With ωB97X-D3(BJ), we obtain for the post-reaction complex of the ligand exchange RuCl4 + AlI3 → RuCl3I + AlClI2 in the gas phase (singlet) (remark: spin-contaminated) a Al-Cl distance (bond that the reaction forms) of 2.20 Å and a Al-Cl Mayer bond order (bond that the reaction forms) of 0.78. With r2SCAN+rVV10, we obtain for free-standing TiO2 in the rutile structure (P42/mnm, (100) slab, thickness = 6 cation layers) (2×2 cell, with 5 HF taken up on each face per 54 Å² cell) (remark: not checked against measurements) a surface stress along the cell's 5.90 Å edge (positive if tensile) of -0.83 N/m, a surface stress perpendicular to the cell's 5.90 Å edge (positive if tensile) of -0.81 N/m and a magnitude of the shear surface stress along the cell's 5.90 Å edge of 0.00 N/m. Calculations on the reaction OH(surface) + HF(g) → F(surface) + H2O(g) on hydroxylated (111) surface of MgO bearing 13.1 bridging OH groups per nm², following replacement of 6.6 of these groups per nm² with fluorine (0.92 nm² cell) with (RPA+rSE)@PBEsol//r2SCAN+rVV10 (remark: not checked against measurements) yield a mean reaction energy (from zero up to this coverage) of -0.84 eV. Calculations on a Ge–Ge defect pair (GeLa–GeLa) in hexagonal La2O3 (charge +1, spin 1/2, about C1 symmetry, nucleus: La with 7 O at 2.34 to 2.76 Å, 3.44 Å from the atom with the most spin, mean of 2 alike) with DD-PBE0 on HSE06 geometries (remark: this charge is never the stable one) yield a net spin on the atom (in its Voronoi cell) of 0.003 electrons. Calculations on a Be–Sn defect pair (BeGa–SnGa) in GaN (charge 0, atom: Sn with 4 N at 2.03 to 2.08 Å, part of the defect) with HSE06 ΔSCF on r2SCAN geometries (remark: such values missed their lab check, which had only other elements) yield a core-level Sn 3d binding-energy shift (relative to Sn on Ga's site at charge +1) of -0.50 eV. With a mean-field microkinetic model on r2SCAN+rVV10//rev-vdW-DF2 (worse than guessing on published processes), we obtain for thermal ALD of CoSi2 on Co/Si-terminated CoSi2(110) from Co2(CO)8, then SiH2I2 (doses: 10 Pa for 2 s then 100 Pa for 10 s, with 5 s purges) (remark: this model missed its lab check; growth from the precursor alone may be false; the model has no sink for the precursor's carbon, so any that stays limits growth; no sign that the precursor is stable; a dose's limit may be the assumed depth at some temperatures) a highest temperature of the ALD window (scanned from 50 to 400 °C) of 100 °C. With PBEsol + Landauer transport, we obtain for substitutional Mn on Ti sites at the (131) twin boundary in C54 TiSi2 (1.37 solute atoms per nm², with a the shortest axis and c the longest) (remark: the same calculation in r2SCAN missed its lab check on pure metals' clean boundaries; what a magnetic solute adds depends strongly on the functional; the functionals differ on the solute's moment; may not be converged; its magnetic state is unsure) a specific resistance added to the clean boundary's of 0.020 fΩ m², a specific resistance of 1.94 fΩ m², a mean electron reflection probability of 54.8 % and a Landauer conductance per area of 0.2820 ×10¹⁵ S/m². With ωB97M-V//r2SCAN+rVV10, we obtain for the ligand transfer Cl* + Hdmae → dmae* + HCl (dmae = 2-dimethylaminoethoxide), which hands dmae to a top Ni atom (originally bonded to 5 Cl) on NiCl2(10-14) facet (1.44 nm² cell) (remark: not checked against measurements) an adsorption energy before reaction (negative if bound) of -1.65 eV, a reaction energy (from the separated reactants to the adsorbed products, before desorption) of -0.78 eV and a reaction energy (from the separated reactants to the separated products, in the surface's lowest form found) of -0.83 eV. Calculations on Al(CH3)3 adsorbed on Rh(100) with rev-vdW-DF2 (remark: this method missed its lab check) yield an adsorption energy (negative if bound) of -2.33 eV and a formation energy (against Al(s), CH4(g) and H2(g)) of -0.32 eV. Calculations on Rh diffusion by exchange with a vacancy in MoC (P-6m2, #187) (on C's site, paired with a vacancy of C) with PBEsol on r2SCAN geometries (remark: not checked against measurements; an upper bound; activation energies built on it missed their lab check) yield a migration barrier (within the (001) plane) of 2.87 eV, a upper bound on the migration barrier (in all three dimensions) of 4.61 eV and a top of the highest hop in which the guest moves (above the lowest guest-vacancy pair) of 1.15 eV. Calculations on an Al–Ba defect pair (AlHf–BaHf) in monoclinic HfO2 (charge -3) with DFT-r2SCAN (remark: such values missed their lab check) yield an initial-state O 1s binding-energy shift from the perfect crystal (one atom 1.1 Å from the defect's centre) of -1.73 eV, an initial-state O 1s binding-energy shift from the perfect crystal (one atom 2.0 Å from the defect's centre) of -0.57 eV, an initial-state O 1s binding-energy shift from the perfect crystal (one atom 2.2 Å from the defect's centre) of -0.64 eV, an initial-state O 1s binding-energy shift from the perfect crystal (one atom 2.8 Å from the defect's centre) of -0.92 eV, an initial-state O 1s binding-energy shift from the perfect crystal (one atom 3.1 Å from the defect's centre) of -0.90 eV and an initial-state O 1s binding-energy shift from the perfect crystal (one atom 3.3 Å from the defect's centre) of -0.80 eV. With PBEsol ΔSCF on r2SCAN+rVV10 geometries, we obtain for an N atom (in C2H6NSb; bonded to 2 C and Sb) of the adsorbed product of the step O-Sb(NMe2)2* + H → O-Sb(NMe2)* + HNMe2 (earlier: Sb(NMe2)3 binds at O-H and loses NMe2 as HNMe2) on (101) surface of α-cristobalite SiO2 with a single-silanol density of 4.9 nm⁻² (coverage 0.61 per nm²) (remark: not checked against measurements; the product may have lower forms; less sure, as electrons probably drifted into a level that the hole pulls down) a core-level N 1s binding-energy shift (relative to N bonded to 2 C and Sb in gaseous Sb(NMe2)3) of 0.39 eV. Calculations on NiAl3 (Pnma, #62) (cementite-type structure, axes c < a < b, in tension along [010], other stresses relaxed) with DFT-r2SCAN yield a Young's modulus (at small strain) of 168 GPa. Calculations on gaseous SnCl3(hfac) (name: trichloro(hexafluoroacetylacetonato)tin) with G0W0@ωB97X-D3(BJ)//ωB97X-D3(BJ) yield a binding energy of occupied level 1 (counted from the highest, with levels of like energy grouped) of 11.0 eV. Calculations on an O atom (neighbours Zn at 1.95 Å (which has 4 O), Zn at 1.97 Å (4 O), Zn at 1.98 Å (4 O), Zn at 1.99 Å (4 O)) in amorphous Ga-Zn mixed oxide with a molar Ga-to-Zn ratio of 1:5 (defect-free, quenched sample 4, 1 eV broadening, energy scale calibrated to ZnO's measured peak) with r2SCAN with half a core hole (remark: not checked against measurements; a learned potential made the glass) yield a peak cross-section of the O K-edge absorption (1st of 3 peaks) of 1.08 Mb, a peak cross-section of the O K-edge absorption (2nd of 3 peaks) of 0.52 Mb and a peak cross-section of the O K-edge absorption (3rd of 3 peaks) of 0.49 Mb. Calculations on the reaction As-Se + NH3 → As-NH2 + H-Se of one molecule with one As-Se bond in As2Se3 with an amorphous structure (at one 2.43 Å bond picked for a low transition state and for a low product, with the attacked As bonded to 3 Se, and the leaving Se to 2 As at an angle of 91° to the bond) with transition-state theory on r2SCAN+rVV10 (remark: not checked against measurements; a learned potential made the glass; may be several orders of magnitude too high; no tunnelling or back reaction) yield a log10 of the rate constant in s⁻¹ (once the molecule is beside the bond, 25 °C) of -2.5 and a log10 of the rate per bond in s⁻¹ (in equilibrium with the gas at 1 bar, 25 °C) of -6.6. With DFT-r2SCAN, we obtain for polar orthorhombic Hf0.5Zr0.5O2 (space group 29) with cation-site Ba at 3.12% and compensating O vacancies on 1.56% of the O sublattice (clamped to the polar phase's (001) plane at +2% biaxial strain, in its own lowest orientation, one quasi-random Zr16Hf15BaO63 cell) (remark: not checked against measurements) a calculated band gap (counting any defect levels) of 4.33 eV. Calculations on an O atom (bonded to 2 In and 2 Zn at 1.94 to 2.17 Å) in amorphous In-Zn mixed oxide with a molar In-to-Zn ratio of 1:2 (defect-free, quenched sample 3) with DFT-r2SCAN (remark: such values missed their lab check; a learned potential made the glass) yield a quadrupole coupling C_Q of ¹⁷O of -1.72 MHz and a field-gradient asymmetry η of 0.85. With PBE0-D3(BJ) on r2SCAN+rVV10 geometries, we obtain for the reaction Nb-O + HF → Nb-F + H-O of one molecule with one Nb-O bond in Nb2O5 with an amorphous structure (at one 1.83 Å bond picked as typical, with the attacked Nb bonded to 5 O, and the leaving O to 2 Nb at an angle of 136° to the bond) (remark: a learned potential made the glass; the attacked bond doesn't fully break; a higher saddle may lie on the way) a calculated gap of the cell at Γ (at the transition state) of 4.82 eV. Calculations on a-In-Sb-O (In:Sb = 5:1) containing an H_i defect (Fermi level at the conduction band minimum, against ½H2) with DFT-HSE06 (remark: a learned potential made the glass; not checked against measurements) yield a standard deviation over sites of the formation energy (charge +1) of 0.26 eV and a standard deviation over sites of the formation energy (charge -1, counting only the hydride at -1) of 0.19 eV. Calculations on the aqueous conversion of [Ce(C2O4)(OH)(H2O)5]⁺ (square antiprismatic, singlet, ligand bound by 2 carboxyl O) to [CeO(C2HO4)(H2O)4]⁺ (pentagonal bipyramidal, singlet, ligand bound by 2 carboxyl O, protonated at carboxyl O) (balanced by liquid water; ligand, in any protonation state: oxalate) with LC-ωPBE-D3(BJ)/SMD//B3LYP-D4 with no outer waters (remark: not checked against measurements) yield a standard Gibbs energy change at 25 °C of -19.4 kJ/mol. With HSE06 ΔSCF on r2SCAN geometries, we obtain for a F–Ga defect pair (FO–GaGe) in tetragonal GeO2 (charge 0, atom: O with 2 Ge at 1.86 Å and 1 Ga at 1.93 Å, 1.9 Å from the defect) (remark: such values missed their lab check) a core-level O 1s binding-energy shift (relative to the perfect crystal) of -0.44 eV. With r2SCAN with a full core hole, we obtain for an O atom (neighbours In at 2.12 Å (which has 5 O), In at 2.15 Å (6 O), In at 2.39 Å (6 O), In at 2.40 Å (6 O)) in amorphous In-Zn mixed oxide with a molar In-to-Zn ratio of 2:1 (defect-free, quenched sample 2, 1 eV broadening, energy scale calibrated to ZnO's measured peak) (remark: such values missed their lab check; a learned potential made the glass) an onset of the O K-edge absorption (where the cross-section reaches 0.25 Mb) of 531.38 eV, a centroid of the O K-edge absorption (over 528 to 548 eV) of 537.73 eV, a peak energy of the O K-edge absorption (1st of 3 peaks) of 533.2 eV, a peak energy of the O K-edge absorption (2nd of 3 peaks) of 537.2 eV and a peak energy of the O K-edge absorption (3rd of 3 peaks) of 539.6 eV. With optB88-vdW//rev-vdW-DF2, we obtain for the reaction of adsorbed Al(CH3)3 with adsorbed ZrBr4 to adsorbed Al(CH3)3Br and adsorbed ZrBr3 on Al-terminated D0₂₃-ZrAl3(110) (remark: the same calculation in rev-vdW-DF2 missed its lab check; close to its periodic image, so may depend on the cell's size) an activation barrier from the separately adsorbed reactants of 1.48 eV. With r2SCAN on HSE06 geometries, we obtain for a F–W defect pair (FO–WHf) in ordered Hf0.5Zr0.5O2 (Pc, #7) (polar orthorhombic phase, Hf and Zr in alternate (001) planes, charge -1, spin 1, on the O site with 2 Hf and 1 Zr at a mean 2.11 Å, about C1 symmetry, nucleus: Hf with 7 O at 2.06 to 2.21 Å, 3.18 Å from the atom with the most spin) a net spin on the atom (in its Voronoi cell) of 0.036 electrons. Calculations on an O atom (bonded to 1 In, 1 Ga and 1 Zn; to 2 In, 1 Ga and 1 Zn without the defect; 2.44 Å from the defect) at an O vacancy (charge +2; the missing O was bonded to 1 Ga and 2 Zn; nearest metals Zn at 2.1 Å, Ga at 2.1 Å, Zn at 2.9 Å, In at 2.9 Å and Ga at 3.1 Å) in non-crystalline InGaZnO4 formed by cooling at 3 kelvin per picosecond with DFT-r2SCAN (remark: such values missed their lab check; a learned potential made the glass; includes a lasting rearrangement of the glass) yield a quadrupole coupling C_Q of ¹⁷O of -4.18 MHz and a field-gradient asymmetry η of 0.83. With RPBE//r2SCAN+rVV10, we obtain for the reaction InCl3(g) → InCl2* + Cl* (dissociative adsorption) at two bonded surface atoms (bare Ge and bare Ge) on otherwise H-covered Ge(110) (1.36 nm² cell) (remark: not checked against measurements) an adsorption energy before reaction (negative if bound) of -0.19 eV and a reaction energy (from the separated reactants to the product) of -1.16 eV. With ωB97M-V/C-PCM//B3LYP-D4, we obtain for aqueous-phase Si–Br bond breaking induced by the HF2⁻ ion in Si(SiH3)3–Br (model cluster for halogen-etched silicon) (no further explicit waters, etchant at 1 mol/L, associative path) (remark: this method missed its lab check; the change with temperature is unreliable; rough, as its top isn't a saddle; with so few waters the barrier may be far off) a log10 of the Eyring rate per bond in s⁻¹ (80 °C, 1 mol/L of etchant) of 8.3. Calculations on a Zn atom (bonded to 4 O at 1.88 to 2.12 Å) in non-crystalline In–Ga–Zn oxide with [In]:[Ga]:[Zn] = 1:1:2 (defect-free, quenched sample 7) with HSE06 on r2SCAN geometries (remark: such values missed their lab check; a learned potential made the glass) yield a quadrupole coupling C_Q of ⁶⁷Zn of 25.4 MHz. Calculations on the surface reaction Ru(CH2CHCH2)2(ads) + O(ads) → Ru(CH2CHCH2)(CH2CHCH)(ads) + OH(ads) on Ru(0001) with harmonic transition-state theory on RPBE//rev-vdW-DF2 (remark: a lower path, on which other bonds change too, may exist; the barrier may be far too high, as the path may not begin at the reactant's lowest pose) yield a log10 of the forward rate constant in s⁻¹ (200 °C, per site at unit coverages) of -0.9 and a log10 of the forward rate constant in s⁻¹ (300 °C, per site at unit coverages) of 1.6. With ωB97M-V/SMD//B3LYP-D4, we obtain for OH⁻-mediated Si–N bond breaking in the Si(NH2)3-NH2 cluster model of silicon nitride in water (1 further explicit water, etchant at 1 mol/L, associative path) (remark: this method missed its lab check; with so few waters the separated reactants lie too high, so the etchant seems too reactive) an electronic energy of the first transition state relative to the separated reactants (Si-O forms) of 13.1 kJ/mol, an electronic energy of the first intermediate relative to the separated reactants (adduct) of -23.7 kJ/mol, an electronic energy of the second transition state relative to the separated reactants (H transfer) of -15.8 kJ/mol, an electronic energy of the second intermediate relative to the separated reactants (adduct) of -31.9 kJ/mol, an electronic energy of the third intermediate relative to the separated reactants (adduct) of -33.6 kJ/mol and an electronic energy of the third transition state relative to the separated reactants (Si-N breaks) of -11.7 kJ/mol. With G0W0@ωB97X-D3(BJ)//ωB97X-D3(BJ), we obtain for gaseous PCl2(hmds) (name: (bis(trimethylsilyl)amino)dichlorophosphine) a binding energy of occupied level 7 (counted from the highest, with levels of like energy grouped) of 12.1 eV, a binding energy of occupied level 8 (counted from the highest, with levels of like energy grouped) of 12.3 eV, a binding energy of occupied level 9 (counted from the highest, with levels of like energy grouped) of 12.9 eV, a binding energy of occupied level 10 (counted from the highest, with levels of like energy grouped) of 13.7 eV, a binding energy of occupied level 11 (counted from the highest, with levels of like energy grouped) of 14.0 eV and a binding energy of occupied level 12 (counted from the highest, with levels of like energy grouped) of 14.4 eV.